Calculated properties

BiSbOS2 (space group Cmc21) by evGW0@PBEsol -> 50th-percentile optical transition energy 4.471 eV